Simulation summary

Calculations on WMoC (I-4m2) with PBEsol yield a density of states within about 0.2 eV of the Fermi level of 0.403 states/eV per atom, a shear modulus (Hill average) of 190.3 GPa, a Young's modulus (Hill average) of 475.8 GPa, an elastic constant C11 of 712.4 GPa, an elastic constant C12 of 113.5 GPa and an elastic constant C13 of 175.5 GPa.
With PBEsol, we obtain for ordered Ta0.5Nb0.5ZrN2 (P-6m2) a density of states within about 0.2 eV of the Fermi level of 0.370 states/eV per atom, a shear modulus (Hill average) of 173.2 GPa, a Young's modulus (Hill average) of 436.8 GPa, an elastic constant C11 of 552.0 GPa, an elastic constant C12 of 184.3 GPa and an elastic constant C13 of 167.9 GPa.
Calculations on A7 elemental antimony ((0001) biaxial strain, ε_∥ = +2%, ε_⊥ = 0) with optB88-vdW (remark: doubtful) yield a density of states within about 0.2 eV of the Fermi level of 0.055 states/eV per atom.
With LDA, we obtain for Ta (tantalum metal) (Im-3m) a density of states within about 0.2 eV of the Fermi level of 1.283 states/eV per atom and a mean Fermi velocity of 6.302 10⁵ m/s.
With PBEsol, we obtain for rutile-type iridium dioxide (+1.2% biaxial strain parallel to (001)) a density of states within about 0.2 eV of the Fermi level of 0.488 states/eV per atom, a Drude plasma energy (mean over directions) of 3.884 eV, a Drude plasma energy (in the basal plane) of 4.203 eV, a Drude plasma energy (along c) of 3.152 eV, a resistivity times mean free path, ρλ (mean over directions) of 12.00 10⁻¹⁶ Ω m² and a resistivity times mean free path, ρλ (in the basal plane) of 10.69 10⁻¹⁶ Ω m².
Calculations on AlSiSr (P-6m2) with PBE yield a density of states within about 0.2 eV of the Fermi level of 0.409 states/eV per atom, a mean Fermi velocity of 5.780 10⁵ m/s, a Drude plasma energy (mean over directions) of 4.027 eV, a Drude plasma energy (in the basal plane) of 4.359 eV, a Drude plasma energy (along c) of 3.264 eV and a resistivity times mean free path, ρλ (mean over directions) of 18.80 10⁻¹⁶ Ω m².
With PBE, we obtain for A15 IrNb3 a density of states within about 0.2 eV of the Fermi level of 0.659 states/eV per atom.
Calculations on Ge4NbW (P4/mmm) with PBEsol yield a density of states within about 0.2 eV of the Fermi level of 0.305 states/eV per atom, a Drude plasma energy (mean over directions) of 3.918 eV, a Drude plasma energy (in the basal plane) of 4.414 eV, a Drude plasma energy (along c) of 2.665 eV, a resistivity times mean free path, ρλ (mean over directions) of 19.25 10⁻¹⁶ Ω m² and a resistivity times mean free path, ρλ (in the basal plane) of 15.13 10⁻¹⁶ Ω m².
With rev-vdW-DF2, we obtain for tetragonal lanthanum carbide (I4/mmm) (+2% biaxial strain parallel to (001)) a density of states within about 0.2 eV of the Fermi level of 0.349 states/eV per atom and a mean Fermi velocity of 7.120 10⁵ m/s.
As measured, Ag (Fm-3m) at ambient pressure has a plasma energy of 9.2 eV (Drude plasma energy). With r²SCAN, we obtain for Ag (elemental silver) (Fm-3m) (at a pressure of 5 GPa) a density of states within about 0.2 eV of the Fermi level of 0.249 states/eV per atom, a mean Fermi velocity of 14.97 10⁵ m/s, a Drude plasma energy (mean over directions) of 9.519 eV and a resistivity times mean free path, ρλ (mean over directions) of 8.274 10⁻¹⁶ Ω m².
Calculations on CuMo3 (Pm-3m) with WC yield a density of states within about 0.2 eV of the Fermi level of 0.577 states/eV per atom and a mean Fermi velocity of 6.252 10⁵ m/s.
Calculations on AuCu3-type In3Sc with PBEsol yield a density of states within about 0.2 eV of the Fermi level of 0.491 states/eV per atom, a shear modulus (Hill average) of 27.05 GPa, a Young's modulus (Hill average) of 71.39 GPa, an elastic constant C11 of 103.2 GPa, an elastic constant C12 of 47.27 GPa and an elastic constant C44 of 26.47 GPa.
Calculations on Hg2Na (Fd-3m) with WC yield a density of states within about 0.2 eV of the Fermi level of 0.373 states/eV per atom.
Calculations on gray tin (elemental tin) ((001) biaxial strain, ε_∥ = +3%, ε_⊥ = 0) with PBE yield a density of states within about 0.2 eV of the Fermi level of 0.123 states/eV per atom, an energy relative to the unstrained cell of 15.16 meV/atom and a mean in-plane stress, positive in tension of 2.065 GPa.
With PBE+SOC, we obtain for PtRuSi2Zr (I-4m2) a density of states within about 0.2 eV of the Fermi level of 0.369 states/eV per atom.
With r²SCAN, we obtain for hcp rhenium (at a pressure of 2.5 GPa) a density of states within about 0.2 eV of the Fermi level of 0.738 states/eV per atom, a Drude plasma energy (mean over directions) of 7.719 eV, a Drude plasma energy (in the basal plane) of 7.055 eV, a Drude plasma energy (along c) of 8.900 eV, a resistivity times mean free path, ρλ (mean over directions) of 6.044 10⁻¹⁶ Ω m² and a resistivity times mean free path, ρλ (in the basal plane) of 7.229 10⁻¹⁶ Ω m².